DFT results

Formula & Symmetry & System & Method & Conduction band minimum below the vacuum level [eV] \\
\hline
(010)-oriented ordered Bi$_2$Se$_{0.5}$Te$_{2.5}$ surface & C2/m, #12 & 8.7 Å thin film & HSE12 & 4.7 \\
(100)-oriented ordered In$_{0.8}$Ga$_{0.2}$P surface & I$\bar{4}$, #82 & 18.3 Å thin film & optB88-vdW & 3.5 \\